Compound  Space group  System  Functional  Remark  Result
CsLiMnTe₂  I4̄m2  under biaxial strain of -0.8% in the (001) plane  HSEsol  not the ground state  min. optical phonon freq. at Γ (imag. as negative) 51.87 1/cm
1T-platinum ditelluride  -  under biaxial strain of -2.4% in the (0001) plane  r²SCAN  -  min. optical phonon freq. at Γ (imag. as negative) 125.0 1/cm
Sc₂SbTe  P6̄m2  -  PBEsol  -  min. optical phonon freq. at Γ (imag. as negative) 118.8 1/cm; phonon-limited basal-plane resistivity at room temperature 24.94 micro-ohm cm; c-axis electron-phonon resistivity at room temperature 17.77 micro-ohm cm; electron-phonon coupling parameter 0.181; mean free path of electrons at room temperature 9.891 nm
Ti₂Au₃  P4/nmm  -  MACE-MPA-0 (machine-learned potential)  -  min. optical phonon freq. at Γ (imag. as negative) 49.72 1/cm
GaAl₂N₃  I4/mmm  under biaxial strain of -0.8% in the (001) plane  PBEsol  -  min. optical phonon freq. at Γ (imag. as negative) 205.0 1/cm; lattice thermal conductivity at room temperature, averaged over x, y and z 29.01 W/m·K; in-plane (⊥ c) lattice thermal conductivity at room temperature 32.98 W/m·K; average lattice thermal conductivity of the isotopically pure crystal at room temperature 29.21 W/m·K
CuAgCoBr₄  I4̄  uniaxial strain ε = +3% along [110]  PBE0  -  min. optical phonon freq. at Γ (imag. as negative) 36.00 1/cm
LuMgTi₄Co₆  I4/mmm  -  r²SCAN  doubtful  min. optical phonon freq. at Γ (imag. as negative) 98.90 1/cm
K₂CaCdP₂  P4̄m2  -  r²SCAN  -  min. optical phonon freq. at Γ (imag. as negative) 81.74 1/cm; lattice thermal conductivity at room temperature, averaged over x, y and z 1.974 W/m·K; in-plane (⊥ c) lattice thermal conductivity at room temperature 2.276 W/m·K; phonon thermal conductivity along the c-axis at room temperature 1.370 W/m·K; average lattice thermal conductivity of the isotopically pure crystal at room temperature 1.991 W/m·K